Simulation summary

an O vacancy near the o-HfO$_2$(100)/a-SiO$_2$ interface (0.3 Å into the orthorhombic HfO2 from interface 1, total charge 0, reaction: the O vacancy + H2 → 2 H on its cations) was studied in HISS (remark: one path at one site in one model; the bonds that change differ from those named; not checked against measurements), where its E$_{IS}$ − E(site⁰) − E(H$_2$, gas) equals 0.17 eV, its transition-state energy, E$_{TS}$, with the bare neutral site and H$_2$ in the gas phase as the energy zero equals 1.64 eV and its E$_{FS}$ − E(site⁰) − E(H$_2$, gas) equals -0.41 eV.